Calculated properties

transition-state theory on r2SCAN+rVV10 run on bare Co(0001), reaction CoCp2 → Co(C5H5)* + C5H5* (CoCp2 = bis(cyclopentadienyl)cobalt) at a full inhibitor layer of aniline (bound by aniline → C6H6N* + ½ H2; 2.0 per nm²), 1.47 nm² cell, gas at 10 Pa (remark: not checked against measurements; a surface atom is drawn up, over an unknown barrier; an upper limit; from a constrained structure, not a true saddle; the final products' energy is unknown; the true top may be higher; with estimated vibrations) finished: base-10 logarithm of the per-site net rate in s⁻¹ at 150 °C, assuming no competing reactions = -21.6, base-10 logarithm of the per-site net rate in s⁻¹ at 250 °C, assuming no competing reactions = -17.7, base-10 logarithm of the per-site net rate in s⁻¹ at 350 °C, assuming no competing reactions = -15.1
scalar-relativistic CCSD(T) run on isolated neutral Rh–Au atom pair, lowest electronic state found, head-on collision, by centre-of-mass energy (remark: not checked against measurements) finished: distance of closest approach r_0 at E = 1 eV = 1.983 Å, distance of closest approach r_0 at E = 3 eV = 1.889 Å, distance of closest approach r_0 at E = 10 eV = 1.708 Å, distance of closest approach r_0 at E = 30 eV = 1.489 Å, distance of closest approach r_0 at E = 100 eV = 1.220 Å
r2SCAN+rVV10 run on a free-standing (001) film of 6 cation layers cut from tetragonal (P42/nmc) ZrO2, indexed on a 3.6 × 3.6 × 5.2 Å cell, with 1 HF taken up on each face per 26 Å² cell (remark: not checked against measurements; the film left that phase as it relaxed, and what it became depends on the search; sensitive to the arrangement of H; the k-mesh can miss a band edge) finished: VBM depth below the mean vacuum level of the two faces = 7.96 eV, electron affinity averaged over both surfaces = 3.50 eV, calculated band gap (counting any surface states) = 4.46 eV
transition-state theory on RPBE//r2SCAN+rVV10 run on otherwise clean (2×1)-Si(001) with a lone C atom right below the active site, reaction SiH3* → SiH2* + H* (decomposition of an adsorbed fragment; the group's H moves to a surface Si atom that is three or more bonds from its site, and its Si atom bonds to a surface Si atom that is two bonds from its site) at the two atoms of one dimer (Si-SiH3 and Si-H), 2.36 nm² cell (remark: r2SCAN+rVV10 missed its lab check on barriers; a state with two lone dangling bonds may have a lower, spin-polarized form; the path was followed in a higher electronic state) finished: log10 k (k in s⁻¹) at 400 °C = 4.1, log10 k (k in s⁻¹) at 600 °C = 5.9, log10 k (k in s⁻¹) at 800 °C = 7.0, log10 k (k in s⁻¹) at 1000 °C = 7.8
LAK on r2SCAN geometries run on amorphous indium gallium zinc oxide with an atomic ratio of In:Ga:Zn = 3:1:1, In atom (bonded to 5 O at 2.05 to 2.29 Å), defect-free, quenched sample 1 (remark: such values missed their lab check, which had only other elements; a learned potential made the glass) finished: ¹¹⁵In NQCC (C_Q) = 151 MHz
CCSD(T)//ωB97X-D3(BJ) run on vapor-phase ligand metathesis of RhCl(CO)2 with SiH2Cl2 giving RhH(CO)2 and SiHCl3 (remark: not checked against measurements) finished: 298 K reaction enthalpy = -7.9 kJ mol⁻¹
r2SCAN molecular dynamics run on alumina, O knock-on, corundum structure, bonded to 4 Al, 190-atom cell at 0 K, kicked about 3° off the line of one of its bonds, away from that neighbour, 45° from pointing at a bonded neighbour, 60° from the c axis, on a line that passes 1.0 Å from the O atom 4.5 Å ahead finished: peak displacement of the struck atom (35.7 eV recoil) = 5.26 Å
transition-state theory on r2SCAN+rVV10 run on dried a-SiO2 with strained, exposed Si sites and 1.4 free OH/nm², reaction [C4H9S]* + MoCl5 → Cl* + [C4H9S]MoCl4 at a full inhibitor layer of butanethiol (bound by BuSH → C4H9S* + H*; 0.7 per nm²), 1.45 nm² cell, gas at 10 Pa (remark: not checked against measurements; an unconfirmed saddle; one patch of a glass that a learned potential made; the slab has a lower form; with estimated vibrations) finished: Arrhenius activation energy at 400 °C, relative to the adsorbed state = 1.05 eV, log10 of the frequency factor for reaction of the adsorbed molecule in s⁻¹ at 400 °C = 13.2, log10 of the forward rate constant from the adsorbed state (s⁻¹) at 400 °C = 5.3, log10(k_rev/s⁻¹) at 400 °C = 4.7, log10 of the reaction probability per impingement at T = 400 °C = -6.6
PBE0-D3(BJ)/SMD//B3LYP-D4 with no outer waters run on aqueous conversion of [Co(C2H3N3)(H2O)5]³⁺ (octahedral, singlet, ligand bound by 1 ring N, protonated at ring N) to [Co(C2H4N3)(OH)(H2O)4]³⁺ (octahedral, quintet, ligand bound by 1 ring N, protonated at ring N ×2), balanced by liquid water; ligand, in any protonation state: 1,2,4-triazole (remark: not checked against measurements) finished: standard ΔG at 25 °C = 16.3 kJ mol⁻¹
rev-vdW-DF2//r2SCAN+rVV10 run on bare β-Si3N4(0001), etch step HBr(g) → Br (on 1 Si) + H (on 1 N) (HBr splitting its H-Br bond, starting over Si and N), 1.50 nm² cell (remark: not checked against measurements; the surface is metastable, as it has a lower form) finished: adsorption energy of the unreacted molecule (negative = exothermic) = -0.79 eV, reaction energy ΔE_r from the isolated reactants to the product = -3.28 eV
harmonic transition-state theory on optB88-vdW//rev-vdW-DF2 run on breakdown of CH3C(CH2)N already adsorbed on copper (111) into CH3CN* and CH2* (remark: the same calculation in rev-vdW-DF2 missed its lab check on barriers) finished: lg(k_fwd/s⁻¹) at 200 °C = -0.8, lg(k_fwd/s⁻¹) at 300 °C = 1.8, lg(k_fwd/s⁻¹) at 400 °C = 3.6, 300 °C reverse rate constant per site at unit coverages, log10(k/s⁻¹) = 7.6
r2SCAN run on rock salt GaN with Zr on 18.8% of the cation sites and compensating vacancies on 6.25% of the cation sites, stress-free, one quasi-random Ga36Zr9N48 cell (remark: not checked against measurements) finished: unit-cell edge length a = 4.336 Å
RPBE//r2SCAN+rVV10 run on unpassivated Mo(110) surface, reaction SiHMe3 → SiMe3* + H* (dissociative adsorption), 1.12 nm² cell (remark: not checked against measurements) finished: overall reaction energy, from the separated reactants to the product = -0.61 eV
ωB97M-V//ωB97X-D3(BJ) run on gaseous SnMe3(OCH2CF3), name: trimethyl(2,2,2-trifluoroethoxo)tin (remark: not checked against measurements; the ion is at best metastable; a dipole-bound anion wouldn't show in this basis) finished: adiabatic EA = -0.01 eV
rev-vdW-DF2 run on 3-layer stack of BN in Ab Bc Ab stacking, sites lettered from the bottom, anions in capitals, in an applied vertical field D/ε0, positive upward, atoms held fixed, steps are vacuum above minus below, without the applied field's own drop (remark: not checked against measurements) finished: potential step at an applied field of -2 V/nm = -1256.8 mV, potential step at an applied field of -1 V/nm = -628.5 mV, potential step at an applied field of -0.4 V/nm = -251.4 mV, potential step at an applied field of 0 V/nm = 0.0 mV, potential step at an applied field of 0.4 V/nm = 251.4 mV, potential step at an applied field of 1 V/nm = 628.5 mV
HSE06 on r2SCAN geometries run on amorphous indium gallium zinc oxide with an atomic ratio of In:Ga:Zn = 5:1:6, In atom (neighbours O at 2.08, 2.13, 2.16 and 2.20 Å; H at 1.85 Å; nearest metal Zn at 2.81 Å; 1.85 Å from the defect) at interstitial H (charge -1; as H on metal; nearest metals In at 1.9 Å, Zn at 1.9 Å, Zn at 3.0 Å, In at 3.1 Å and In at 3.3 Å) (remark: such values missed their lab check, which had only other elements; a learned potential made the glass; usually not the lowest form at this charge) finished: ¹¹⁵In NQCC (C_Q) = -190 MHz, η_Q = 0.44